Computed values

Compound, Space group, Case, Method, Optimal orientation-averaged n-type S²σ from a model fitted to full e-ph matrix elements [μW/(cm K²)]
Cd3AsI3, Pm, carriers: electrons, "a model fitted to full electron-phonon transport (PBEsol, on bands fitted to HSE06's, with spin-orbit coupling)", 4.9